{"compound": "reaction Ta((CH3)3CN)(N(CH3)2)2* → Ta((CH3)3CN)(N(CH3)2)* + N(CH3)2* on Si-terminated TaSi2(10-12)", "method": "harmonic transition-state theory on RPBE//rev-vdW-DF2", "remark": "the barrier may be too low, as DFT didn't follow the whole path", "lg(k_fwd/s⁻¹) at 200 °C": 13.0, "lg(k_fwd/s⁻¹) at 300 °C": 13.1, "lg(k_fwd/s⁻¹) at 400 °C": 13.0, "300 °C reverse rate constant per site at unit coverages, log10(k/s⁻¹)": 5.9}
{"compound": "amorphous multicomponent oxide with In, Ga and Zn cations in a mole ratio of 1:1:2", "system": "Ga atom (bonded to 4 O; 3.85 Å from the defect) at an O vacancy (charge 0; the missing O was bonded to 1 In, 1 Ga and 2 Zn; nearest metals Zn at 1.6 Å, In at 1.9 Å, Zn at 2.3 Å, Ga at 2.5 Å and Zn at 3.2 Å)", "method": "HSE06 on r2SCAN geometries", "remark": "such values missed their lab check; a learned potential made the glass; it may ionize in a larger cell; includes a lasting rearrangement of the glass", "gallium-71 quadrupolar coupling C_Q [MHz]": 12.7}
{"compound": "reaction [Ga(H2O)6]³⁺ + C4H5NO4²⁻ ⇌ [Ga(C4H5NO4)(H2O)3]⁺ + 3 H2O in aqueous solution", "system": "ligand, in any protonation state: iminodiacetate", "method": "ωB97M-V/SMD//B3LYP-D4 with 12 explicit outer waters", "remark": "this method missed its lab check; the method's mean absolute error on like measurements is 1.8 log units; a structure keeps a stray imaginary mode", "log K for binding at 25 °C": 17.9, "ΔG° of reaction at 25 °C [kJ mol⁻¹]": -102.0}
{"compound": "otherwise H-covered Si(001)-2×1", "system": "band of the rock of SiH2 bonded to C and Ge (mixed with the rock of CH3 bonded to Si; one mode per cell) at the reacting site after the step SiH3CH3(g) → SiH2CH3* + H* (at the two atoms of one dimer (bare Ge and bare Ge)), 2.4 nm² cell", "method": "PBEsol", "remark": "the product may have lower forms", "band position (harmonic approximation) [1/cm]": 409}
{"compound": "ZrO2(001) (monoclinic, hydroxylated, bridging OH at 7.5 nm⁻²)", "system": "O atom (in ClMoO2; bonded to Mo, and to Zr of the surface) of the adsorbed product of the step O-H* + MoO2Cl2 → O-MoO2Cl* + HCl, coverage = 0.93/nm2", "method": "r2SCAN+rVV10", "remark": "the product may have lower forms", "O–Mo bond length [Å]": 1.75, "d(O–Zr_surf) [Å]": 2.32, "height h above the top non-H atom of the adsorbate-free slab [Å]": 0.9}
{"compound": "the gas-phase dissociation AcOtBu⁺ → (CH3)3COC(O)CH2⁺ (rearranged) + H", "system": "parent molecule: tert-butyl acetate", "method": "ωB97M-V//ωB97X-D3(BJ)", "remark": "not checked against measurements", "dissociation energy D_0 [eV]": 2.48}
{"compound": "α-quartz SiO2", "space_group": "P3_221", "system": "H_{i}, charge -1, C1 symmetry, local vibrational mode: the 3rd highest of 3, in a phonon gap", "method": "r²SCAN", "remark": "its lab check passed, but had no case like this", "harmonic wavenumber ν̃ [1/cm]": 998}
{"compound": "reactant complex of the gas-phase reaction HN(CH3)2 + Si(O)(OSiH3)2 → Si(OH)(OSiH3)2(N(CH3)2)", "system": "singlet; second reactant: a molecular model of a silanone, which is an Si=O; surface modeled: silica", "method": "PW6B95-D3(BJ)//ωB97X-D3(BJ)", "remark": "not checked against measurements", "relative enthalpy at 298 K (vs. separated reactants) [kJ mol⁻¹]": -163.7}
{"compound": "amorphous multicomponent oxide with In, Ga and Zn cations in a mole ratio of 1:3:6", "system": "Ga atom (with a share of the trapped electrons; neighbours O at 1.86, 1.89 and 1.91 Å; nearest metal Ga at 2.50 Å; 1.34 Å from the defect) at an O vacancy (charge 0; the missing O was bonded to 2 Ga and 1 Zn; nearest metals Ga at 1.3 Å, Ga at 1.7 Å, Zn at 2.3 Å, Ga at 3.1 Å and Zn at 3.1 Å)", "method": "r²SCAN", "remark": "such values missed their lab check; a learned potential made the glass", "gallium-71 quadrupolar coupling C_Q [MHz]": 18.6, "asymmetry parameter η of the electric field gradient tensor": 0.52}
{"compound": "hydroxylated β-Ga2O3(010) surface (5.8 terminal OH nm⁻², 5.8 bridging OH nm⁻²)", "system": "reaction O-H* + (O)2GaEt* → (O)3Ga* + C2H6 (later ligand exchange; following O-H* + GaEt3 → O-GaEt2* + C2H6 and then O-H* + O-GaEt2* → (O)2GaEt* + C2H6; the grafted Ga is bonded to two O and two OH of the surface), 1.37 nm² slab cell", "method": "RPBE//r2SCAN+rVV10", "remark": "r2SCAN+rVV10 missed its lab check on barriers", "energy barrier [eV]": 1.54, "reverse reaction barrier relative to the adsorbed product state [eV]": 1.26}
{"compound": "gaseous In(OAc)3", "system": "name: tris(acetato)indium", "method": "ωB97X-D3(BJ)", "central atom–ligand distance d(In–O) [Å]": 2.189, "narrowest O–In–O angle [°]": 60, "∠(O–In–O)_max [°]": 152}
{"compound": "amorphous multicomponent oxide with In, Ga and Zn cations in a mole ratio of 3:1:2", "system": "In atom (neighbours O at 2.05, 2.10, 2.10, 2.20 and 2.20 Å; nearest metal Zn at 2.98 Å; 5.02 Å from the defect) at an O vacancy (charge +1; the missing O was bonded to 3 In and 1 Ga; nearest metals In at 2.0 Å, In at 2.2 Å, In at 2.3 Å, Ga at 2.9 Å and Zn at 3.2 Å)", "method": "LAK on r2SCAN geometries", "remark": "not checked against measurements; a learned potential made the glass; the isotropic part lacks core polarization; this form is never the stable one in HSE06", "isotropic part of the ¹¹⁵In hyperfine tensor [MHz]": 25.2, "¹¹⁵In hyperfine coupling tensor principal component (smallest in magnitude) [MHz]": 23.7, "middle eigenvalue of the In-115 hyperfine matrix (ordered by magnitude) [MHz]": 24.1, "largest-magnitude principal value of the ¹¹⁵In hyperfine tensor [MHz]": 27.8}
{"compound": "clean (100)-oriented TiN surface", "system": "reaction [C4H7O]* + MoO2Cl2 → Cl* + [C4H7O]MoO2Cl* at a full inhibitor layer of butanal (bound by butanal → C4H7O* + ½ H2; 5.6 per nm²), lateral cell area 1.78 nm², under 10 Pa of gas", "method": "transition-state theory on rev-vdW-DF2//r2SCAN+rVV10", "remark": "not checked against measurements; from a constrained structure, not a true saddle; the top may be a constrained point on the way into the layer; with estimated vibrations", "base-10 logarithm of the reverse rate coefficient in s⁻¹ at 400 °C": 0.4}
{"compound": "β-Ga2O3 (space group C2/m) doped with 3.2×10²¹ cm⁻³ S (5.56% substitution on the O sublattice)", "system": "periodic array of neutral dopants, site beside 3 Ga (1 of them tetrahedral), at the undoped r2SCAN lattice, no spin-orbit coupling", "method": "LAK on r2SCAN geometries", "remark": "not checked against measurements", "number of free carriers per dopant atom in the host bands": 0.00}
{"compound": "gas-phase dissociative electron attachment e⁻ + InMeEt → InEt⁻ + CH3", "method": "PBE0-D3(BJ)//ωB97X-D3(BJ)", "remark": "not checked against measurements", "thermodynamic threshold (T = 0 K) [eV]": 0.89}
{"compound": "SiI4 adsorbate on Mo5Si3(110), Si-terminated", "method": "r2SCAN+rVV10//rev-vdW-DF2", "remark": "the same calculation in rev-vdW-DF2 missed its lab check", "adsorption energy E_ads (negative = bound) [eV]": -2.64, "ΔE_form with HI, SiH4 and H2 gases as the energy reference [eV]": -5.40}
{"compound": "protonolysis reaction SiH2Cl2(g) + HCOOH(g) → SiH2ClOCHO(g) + HCl(g)", "method": "ωB97X-D3(BJ)", "Si-O distance (new bond, first product) [Å]": 1.69, "Mayer bond order (MBO) of the newly formed Si–O bond in the first product": 1.07, "Hirshfeld stockholder charge on the first product's silicon atom [e]": 0.41, "newly formed H–Cl bond distance in product 2 [Å]": 1.28, "Mayer bond order (MBO) of the newly formed H–Cl bond in the second product": 0.99}
{"compound": "bare AlN(10-10)", "system": "band of the umbrella of CH3 bonded to N (mixed with the antisymmetric deformation of CH3 bonded to N; antisymmetric deformation of CH3 bonded to Si; the higher in wavenumber of 2 such; one mode per cell) at the reacting site after the step SiMe3(NMe2) → SiMe3* + NMe2*, 0.9 nm² cell", "method": "PBEsol", "remark": "not checked against measurements; the product may have lower forms; rough, from few k-points", "in-plane infrared intensity I_x + I_y per cell [km/mol]": 2.2}
{"compound": "β-Si3N4(0001) with surface group densities of 6.0 nm⁻² (OH) and 6.0 nm⁻² (NH)", "system": "reaction Ru(dmbd)(CO)3 → Ru(dmbd)(CO)2* + CO (Ru(dmbd)(CO)3 = tricarbonyl(2,3-dimethylbutadiene)ruthenium), lateral cell area: 1.50 nm²", "method": "r2SCAN+rVV10", "remark": "the slab has a lower form", "Bader charge of the reacting O atom at the transition state [e]": -1.48, "Bader charge of the reacting Ru atom at the transition state [e]": 0.85, "Bader charge of the reacting C atom at the transition state [e]": 1.11}
{"compound": "aqueous conversion of [Co(H3SiO4)2(H2O)4] (octahedral, quartet, ligand bound by 2 O, protonated at O ×6) to [Co(H3SiO4)2(H2O)2] (tetrahedral, quartet, ligand bound by 2 O, protonated at O ×6)", "system": "balanced by liquid water; ligand, in any protonation state: silicate", "method": "ωB97M-V/SMD//B3LYP-D4 with no outer waters", "remark": "not checked against measurements", "standard Gibbs energy change at 25 °C [kJ mol⁻¹]": 7.0}
{"compound": "Mo(110) with half a monolayer of O adsorbed at three-fold hollows in a (2×1) pattern", "system": "surface Mo atom (bonded to O and 10 Mo, and to Cl of the adsorbate; 1.1 Å below the adsorbate-free surface's top heavy atom; one of 2 alike) beside reacted SiHCl3 (split into Cl2HSi (on O) and Cl (on Mo)), coverage = 0.89/nm2", "method": "r2SCAN+rVV10", "remark": "other products may be lower", "Mo–O bond length [Å]": 2.07, "shortest Mo–Mo bond [Å]": 2.61, "longest Mo–Mo bond [Å]": 3.23, "d(Mo–Cl_ads) [Å]": 2.65}
{"compound": "fourth transition state in the aqueous cleavage of the Hf-O bond of Hf(OH)3-OHf(OH)3 (a cluster model of HfO2) by H2O2 (keeping its O-O bond)", "system": "3 further explicit waters, etchant at 1 mol/L, a path on which the metal first binds the new group; at this point: 2 H transfers", "method": "ωB97M-V/SMD//B3LYP-D4", "Hf-O Wiberg bond order (bond to the leaving group)": 0.27, "partial charge on the central Hf from IAO population analysis [e]": 1.68, "IAO charge on the leaving O [e]": -0.75}
{"compound": "thermal ALD of TiAl on Al-terminated γ-TiAl(110) from Ti(N(CH3)2)3Cp, then Al(N(CH3)2)3, then H2", "system": "doses: 10 Pa for 2 s then 100 Pa for 10 s then 100 Pa for 10 s, with 5 s purges", "method": "a mean-field microkinetic model on r2SCAN+rVV10//rev-vdW-DF2 (worse than guessing on published processes)", "remark": "this model missed its lab check; the model has no sink for the precursor's carbon, so any that stays limits growth; saturation is unsure, as dense layers rebuild the surface; the slab's lower magnetic state isn't used; no growth of TiAl, with solid TiC favoured; that may be false, as this functional puts deposition too far uphill; not yet steady", "net Al GPC at 200 °C [atoms/nm²]": 0.00, "net Ti GPC at 200 °C [atoms/nm²]": 0.00, "net Al GPC at 300 °C [atoms/nm²]": -0.0069, "net Ti GPC at 300 °C [atoms/nm²]": 0.00, "net Al GPC at 400 °C [atoms/nm²]": 0.00, "net Ti GPC at 400 °C [atoms/nm²]": 0.00}
{"compound": "gaseous [Zr(OH)4]2", "method": "PBE0-D3(BJ)", "minimum Zr-O distance from the central atom to a ligand [Å]": 1.935, "maximum centre–ligand Zr–O bond distance [Å]": 2.176, "IAO atomic charge at the Zr centre [e]": 1.70, "net atomic charge of the central zirconium atom by Bader partitioning [e]": 2.72, "central atom–central atom distance [Å]": 3.589}